Simulation summary

r²SCAN predicts that intermetallic ZrNiIrGa in I-4m2 has an enthalpy of formation of -0.66 eV/atom.
r²SCAN+rVV10 predicts that cesium cerium dysprosium sulfide (Cs3Ce2DyS6) in C2/m has an enthalpy of formation of -2.14 eV/atom.
r²SCAN predicts that Pd3Zn8 in C2/m has an enthalpy of formation of -0.39 eV/atom.
r²SCAN predicts that Cr6RuSi in Pm-3 has an enthalpy of formation of 0.04 eV/atom.
r²SCAN gives bismuth zinc oxide (Bi2ZnO5) in Pbca an enthalpy of formation of -1.20 eV/atom.
r²SCAN gives RbYS2O8 in P2/c an enthalpy of formation of -2.27 eV/atom.
r²SCAN+rVV10 gives C2H2N4O2 in P21/c an enthalpy of formation of -0.05 eV/atom.
r²SCAN+rVV10 predicts that lithium mercury tin selenide (Li2HgSnSe4) in I-42m has an enthalpy of formation of -0.79 eV/atom.